atomic Cl adsorbed on bare cubic TaN(100), distorted, adsorbate density 0.65 nm^-2 by r²SCAN+rVV10 (remark: the thin slab distorts; the surface is metastable, as it has a lower form) => shortest Cl_ads–Ta_surf bond distance 2.40 Å
atomic chlorine adsorbed on the clean (110) facet of Ta, adsorbate density 0.81 nm^-2 by rev-vdW-DF2 => shortest Cl_ads–Ta_surf bond distance 2.55 Å
AlCl3/TaC(100) adsorption system with a bare substrate, molecular adsorption, coverage 0.78 nm⁻² by rev-vdW-DF2 => shortest Cl_ads–Ta_surf bond distance 2.68 Å